First-principles data

At the r2SCAN+rVV10, against HSE06's band edges level, interstitial H in InAl2P3 (space group Cmc21) shows a donor ionisation energy (E_C − E_D) of 1.23 eV, a defect acceptor level above the valence band edge of 1.31 eV, an energy separation between the deepest defect level and the nearest band edge of 1.23 eV and a defect formation energy of interstitial hydrogen in the +1 charge state for E_F at the top of the valence band of 0.74 eV.